Computed values

La2BiTe [Pmmn] by PET-OMat-S (machine-learned potential) => relative energy E_rel (reference: I41/amd ordering) 3.240 meV per atom
Cd2SSe [Pmmn] by MS0 (remark: doubtful: it includes the strain energy of another functional's geometry) => relative energy E_rel (reference: I41/amd ordering) -1.356 meV per atom
Pb2STe [C2/m] by RPA@r²SCAN (remark: doubtful: differences from other cells or methods may come from unequal k-meshes, smearings or other settings) => relative energy E_rel (reference: I41/amd ordering) -54.62 meV per atom